When Ca2ThS4 [Cmmm] (-4.5% uniaxial strain along [001]) is calculated with MS-PBEl, the volume is 27.8 Å³ per atom.
When ScSb2S4Br [C2/m] is calculated with SevenNet-l3i5 (machine-learned potential), the volume is 25.5 Å³ per atom.
We ran DFT-r2SCAN on Zn₃PbTe₄ [P-43m, #215] and found that its volume is 33.0 Å³ per atom.
When CuPtZr₄ [P4/mmm, #123] is calculated with HISS, the volume is 19.8 Å³ per atom.